Calculations on Ti4GaS8 [F-43m] with DFT-r2SCAN yield a DOS near E_F (about ±0.4 eV) of 0.639 states/eV per atom.